Simulation summary

* Bi4Te5S [Cm]: r2SCAN, of the electrons alone, at long wavelengths Δn 1.078, refractive index 4.595
* pyrochlore La2Ti2O7 [Fd-3m]: HSE06, of the electrons alone, at long wavelengths Δn 0.000, refractive index 2.244
* BaSmCuS3 [Cmcm]: r2SCANh, of the electrons alone, at long wavelengths Δn 0.169, refractive index 2.398
* cubic BaZrO3: B3LYP, of the electrons alone, at long wavelengths Δn 0.000, refractive index 2.052